| Crystal | System | Theory | Result |
|---|---|---|---|
| CH3CH(CH2)NCHCNCCH2 on Ni-terminated delta-Ni2Si(100) (axes b < a < c) | - | rev-vdW-DF2 | shortest bond from adsorbate C to surface Ni 1.93 Å; shortest bond from adsorbate N to surface Ni 1.94 Å; longest C-C bond length within the adsorbate 1.53 Å; longest C-N bond length within the adsorbate 1.47 Å |
| CCHCHC adsorbed on Ni(111) | - | rev-vdW-DF2 | shortest bond from adsorbate C to surface Ni 1.80 Å; longest C-C bond length within the adsorbate 1.46 Å; C-H bond length within the adsorbate 1.09 Å |
| CO on the Al/Ni-terminated (110) surface of NiAl at an initial Al(CH3) coverage of 5.3 nm⁻² | supercell area of 0.94 nm² | rev-vdW-DF2 | shortest bond from adsorbate C to surface Ni 1.76 Å; C-O bond length within the adsorbate 1.16 Å |